Ga2SbB2P5 (space group Cm, No. 8) | PBEsol | mean distance d_avg of the 4 nearest atoms from the Sb site: 2.733 Å
Ga2Al2N3Sb (space group Cm, No. 8) | r2SCAN | mean distance d_avg of the 4 nearest atoms from the Sb site: 2.744 Å
AuSbO4 (space group C2/c, No. 15) | r2SCAN | mean distance d_avg of the 4 nearest atoms from the Sb site: 1.973 Å
Be2Si2PSb3 (space group C2, No. 5) | HSE06 | mean distance d_avg of the 4 nearest atoms from the Sb site: 2.505 Å
GaAl3Sb3As (space group Pm) | r2SCAN | mean distance d_avg of the 4 nearest atoms from the Sb site: 2.651 Å
In3AlNSb3 (space group Cm, No. 8) | PBEsol | mean distance d_avg of the 4 nearest atoms from the Sb site: 2.990 Å
InGa2Sb3 (space group C2/m) | r2SCAN | mean distance d_avg of the 4 nearest atoms from the Sb site: 2.758 Å
In3AlSb2As2 (space group C2, No. 5) | r2SCAN | mean distance d_avg of the 4 nearest atoms from the Sb site: 2.783 Å